Computed values

Sc4Co2Sn5 (P2/m) was studied in r2SCAN, where its nearest neighbours (Co–Sn) equals 2.65 Å, its nearest neighbours (Sc–Co) equals 2.67 Å and its nearest neighbours (Sc–Sn) equals 3.01 Å.
Within HSE06, Ba2OSe (Pmn21) is found to have a calculated band gap of 2.9 eV.
Within r2SCAN, Hf2Ni9Zn (P4/mmm) is found to have a nearest neighbours (Ni–Ni) of 2.48 Å, a nearest neighbours (Ni–Zn) of 2.48 Å and a nearest neighbours (Hf–Ni) of 2.59 Å.
CeFeGeH2 (P63/mmc, #194) was studied in r2SCAN, where its formation energy equals -0.5 eV per atom.